Simulation summary

- strontium scandium zirconium oxide (Sr2ScZrO6) (C2/m), F_{O} center (3-fold site), 1 of 18 replaced: DFT-PBEsol substitution energy -3.39 eV
- Ca2IrSn8 intermetallic (P4/mmm), Sr_{Ca} center, 1 of 8 replaced: MACE-MPA-0 (machine-learned potential) substitution energy -0.08 eV
- skippenite (Bi2Se2Te) (R-3m), Na substituting for Bi, 1 in 14: DFT-r2SCAN (remark: doubtful: it includes the strain energy of another functional's geometry) substitution energy 0.11 eV
- tungsten titanium molybdenum telluride (W2TiMoTe8) (Pmm2), Sb_{Ti} center, 1 of 4 replaced: r2SCAN+rVV10 substitution energy 3.54 eV
- GeSi13 (Cm), P substituting for Si (site 7 of 7), 1 in 65: PET-OMat-S (machine-learned potential) substitution energy 0.06 eV
- magnesium zinc oxide (Mg3Zn4O7) (Imm2), Ca_{Mg} center (site 2 of 2), 1 of 6 replaced: DFT-r2SCAN (remark: doubtful) substitution energy -0.02 eV
- Sr2Au4AlSn3 intermetallic (P-4m2), Eu_{Sr} center, 1 of 6 replaced: DFT-PBEsol substitution energy -0.09 eV
- tantalum tungsten molybdenum phosphide (Ta3W2Mo2P7) (P3m1), Mn_{W} center (site 1 of 2), 1 of 6 replaced: DFT-PBEsol substitution energy 0.26 eV
- sodium hexachloromolybdate(III) (P-31c), vanadium atom occupying a Mo lattice site, 1 of 4 replaced: DFT-r2SCAN (remark: doubtful: the run may have ended in a false, metastable or unconverged electronic or spin state) substitution energy -1.39 eV
- magnesium lead selenide (Mg2Pb5Se7) (P-1), Au_{Mg} center, 1 of 4 replaced: r2SCAN+SOC (remark: doubtful: it includes the strain energy of another functional's geometry) substitution energy 3.31 eV
- alpha-ditantalum carbide (P-3m1), Zr_{Ta} center, 1 of 18 replaced: DFT-r2SCAN substitution energy 0.19 eV
- Ti3Cu intermetallic (Pm-3m), Ta_{Ti} center, 1 of 24 replaced: PET-OMat-S (machine-learned potential) substitution energy 0.13 eV
- lead diselenide (I4/mcm), Cl_{Se} center, 1 of 16 replaced: OFR2 (remark: doubtful: it includes the strain energy of another functional's geometry) substitution energy -0.36 eV
- iron monoaluminide (Pm-3m), Au_{Fe} center, 1 of 16 replaced: MACE-MPA-0 (machine-learned potential) substitution energy 0.16 eV
- ordered In0.375Ga0.25Al0.375As (Cm), Sn_{Al} center (site 1 of 3), 1 of 9 replaced: DFT (LDA) (remark: doubtful: it includes the strain energy of another functional's geometry) substitution energy 1.36 eV
- 4H-niobium(IV) selenide (P-6m2), O_{Se} center (site 3 of 4), 1 of 24 replaced: rev-vdW-DF2 substitution energy -2.00 eV
- SrCuIn3 (I4mm), Ba substituting for Sr, 1 in 5: DFT-HSE06 substitution energy -0.13 eV
- rubidium niobium fluoride (Rb2NbF6) (P-3m1), Cl_{F} center, 1 of 18 replaced: SevenNet-0 (machine-learned potential) substitution energy 1.97 eV
- chalcopyrite cadmium silicon diarsenide, Hg_{Cd} center, 1 of 10 replaced: DFT-r2SCAN substitution energy 0.64 eV
- CuGa3As2Te2 (P-4m2), Bi substituting for As, 1 in 8: AM05 (remark: doubtful: it includes the strain energy of another functional's geometry) substitution energy 0.97 eV
- Mn2CoAl intermetallic (F-43m), Ga_{Mn} center (next to 4 Co and 4 Mn), 1 of 16 replaced: vdW-DF-cx (remark: doubtful: it includes the strain energy of another functional's geometry) substitution energy -1.08 eV
- Hf3Zr3VBi2 intermetallic (P31m), Ta_{Zr} center, 1 of 9 replaced: DFT-HSE06 substitution energy 1.30 eV
- thallium indium bromide (TlInBr3) (R3), Al_{Tl} center (site 1 of 2), 1 of 6 replaced: WC (remark: doubtful: it includes the strain energy of another functional's geometry) substitution energy 1.47 eV
- L12 Pt3Sn (Pm-3m), Al_{Pt} center, 1 of 24 replaced: DFT-PBEsol substitution energy -0.44 eV